First-principles data

Task: estimate the LDA on r²SCAN+rVV10 geometries result for a free-standing (100)-cut membrane of rutile-structured TiO2 (P42/mnm) comprising 6 cationic layers (cell: 2×2, cell area: 54 Å², H2O uptake: 5 per face per cell) (remark: not checked against measurements; these methods wrongly put other TiO2 phases below rutile).
Answer: E_rel (refs. bulk P42/mnm rutile and free H2O, 0 K) -254.3 meV per cation

Q: What does LDA + Landauer transport give for Mo-decorated Σ11 (113)[1-10] STGB of FCC Cu (substituted for Cu, areal solute concentration 1.18 atoms/nm²) (remark: the same calculation in r2SCAN missed its lab check on pure metals' clean boundaries; what a magnetic solute adds depends strongly on the functional; the functionals differ on the solute's moment; may not be converged; its magnetic state is unsure)?
A: The AR_↑ is 0.907 fΩ m² and the spin-down specific resistance is 0.907 fΩ m².

Task: estimate the ωB97M-V//ωB97X-D3(BJ) result for gaseous SOF3 (name: trifluorooxosulfur).
Answer: change in cation energy upon geometry optimization from the neutral structure -3.03 eV and ΔE_relax (anion, neutral geometry → anion geometry) -1.56 eV

Task: estimate the HSE06 result for a Ge dopant on a Si site next to a C dopant on an O site (GeSi–CO) in alpha-quartz silicon dioxide (charge 0, spin 1, about C1 symmetry, nucleus: O with 2 Si at 1.61 to 1.62 Å, 2.75 Å from the atom with the most spin).
Answer: isotropic hyperfine parameter a for ¹⁷O -12.2 MHz, A_dip(¹⁷O) (A∥ = A_iso + 2A_dip) -2.19 MHz, quadrupolar coupling constant χ of oxygen-17 -5.12 MHz, quadrupolar asymmetry parameter ηQ 0.21, atomic spin population (Voronoi partitioning) 0.033 electrons and l = 0 projected spin population in the atom's PAW sphere 0.003 electrons